DFT results

| Compound | Symmetry | Case | Theory | Remark | ²⁵Mg A-tensor eigenvalue closest to zero [MHz] | Intermediate-magnitude principal value of the ²⁵Mg hyperfine tensor [MHz] | Magnesium-25 hyperfine interaction along the principal axis of strongest coupling [MHz] |
|---|---|---|---|---|---|---|---|
| MgO | Fm-3m | interstitial O, charge -1, spin 1/2, about D3d symmetry, nucleus: Mg with 6 O at 2.11 to 2.17 Å, 2.63 Å from the atom with the most spin, mean of 2 alike | HSE06 | this charge is never the stable one; the isotropic part lacks core polarization | 0.39 | 1.05 | 1.05 |